DFT results

According to r2SCAN+rVV10, BaS₃ (barium trisulfide) (space group P-42₁m, No. 113) has a shear modulus of 26 GPa and a tensile modulus of 65 GPa.
At the DFT-r2SCAN level, CuOPmSe (space group P4/nmm, No. 129) shows a shear modulus of 36 GPa and a tensile modulus of 95 GPa.
At the DFT-r2SCAN level, N₄ScZr₃ (space group Cmmm, No. 65) shows a shear modulus of 168 GPa and a tensile modulus of 412 GPa.
At the r2SCAN+rVV10 level, MgSnP2 (space group I-42d) shows a shear modulus of 29.1 GPa and a tensile modulus of 76.3 GPa.
At the DFT-r2SCAN level, CrIrO₄ (space group I4₁md, No. 109) shows a shear modulus of 109 GPa and a tensile modulus of 286 GPa.
According to DFT-r2SCAN, AgAlLi₂ (space group F-43m, No. 216) has a shear modulus of 31 GPa and a tensile modulus of 78 GPa.
At the DFT-r2SCAN level, Co₃Ge₂Mn (space group Pmma, No. 51) shows a shear modulus of 63 GPa and a tensile modulus of 167 GPa.
According to DFT-r2SCAN, AsIZn₂ (space group I-42d, No. 122) has a shear modulus of 18 GPa and a tensile modulus of 48 GPa.
At the DFT-r2SCAN level, AsCd₂Ge₂P₃ (space group C2, No. 5) shows a shear modulus of 37 GPa and a tensile modulus of 94 GPa.
At the r2SCAN+rVV10 level, InBi2Te (space group P4/mmm) shows a shear modulus of 18 GPa and a tensile modulus of 49 GPa.
At the r2SCAN+rVV10 level, Nb₆O₂₉Sr₁₄ (space group P1, No. 1) shows a shear modulus of 33 GPa and a tensile modulus of 86 GPa.
At the DFT-r2SCAN level, Ac₂GeO₅ (space group Pnma, No. 62) shows a shear modulus of 68 GPa and a tensile modulus of 175 GPa.
At the DFT-r2SCAN level, BCs₃P₂ (space group C2/c, No. 15) shows a shear modulus of 7 GPa and a tensile modulus of 18 GPa.
At the DFT-r2SCAN level, Ga₄LiNa₃O₂₄Si₈ (space group P2, No. 3) shows a shear modulus of 73 GPa and a tensile modulus of 183 GPa.
According to DFT-r2SCAN, YFe4P12 (space group Im-3) has a shear modulus of 127 GPa and a tensile modulus of 303 GPa.
At the r2SCAN+rVV10 level, LaTe₄Tl (space group P4/nbm, No. 125) shows a shear modulus of 18 GPa and a tensile modulus of 45 GPa.
At the DFT-r2SCAN level, C₂NTi₃ (space group Immm, No. 71) shows a shear modulus of 214 GPa and a tensile modulus of 511 GPa.
At the DFT-r2SCAN level, TiVC (space group I-42d) shows a shear modulus of 113 GPa and a tensile modulus of 288 GPa.
According to r2SCAN+rVV10, CsCu₃Se₄Ti (space group P2₁/m, No. 11) has a shear modulus of 12 GPa and a tensile modulus of 32 GPa.
At the DFT-r2SCAN level, TlPb (space group P4/mmm) shows a shear modulus of 5 GPa and a tensile modulus of 16 GPa.
According to DFT-r2SCAN, C₃GaHf₄ (space group P6₃/mmc, No. 194) has a shear modulus of 144 GPa and a tensile modulus of 343 GPa.
According to DFT-r2SCAN, Ni12Ga3Sn (space group Im-3m) has a shear modulus of 88 GPa and a tensile modulus of 231 GPa.
According to DFT-r2SCAN, Al₃Mn₄ (space group C2/m, No. 12) has a shear modulus of 57 GPa and a tensile modulus of 136 GPa.
According to DFT-r2SCAN, GdInIr (space group P-62m, No. 189) has a shear modulus of 38 GPa and a tensile modulus of 102 GPa.